Calculated properties

Crystal; Case; Functional; Remark; Lower bound on the base-10 logarithm of the uptake rate on Mo(110) relative to SiO2 at 250 °C; Upper bound on log10 of the uptake-rate ratio, Mo(110) to SiO2, at 250 °C
Mo(110) (clean) vs. a-SiO2 (4.1 OH nm⁻²); "initial uptake of bis(tert-butylimido)bis(dimethylamido)molybdenum after the inhibitor (dimethylamino)trimethylsilane (100 Pa; a full layer wherever it stays), precursor partial pressure 10 Pa"; transition-state theory on r2SCAN+rVV10 (no better than guessing on published processes); "this method missed its lab check on sticking probabilities; first steps on ideal surfaces, not a film's selectivity; one patch of a glass that a learned potential made; the limits are for a further step that takes 1 s or no time; the slab has a lower form; this approach missed its lab check on selectivity; uptake on Mo(110) may be too low; uptake on SiO2 is rough"; 13.2; 15.6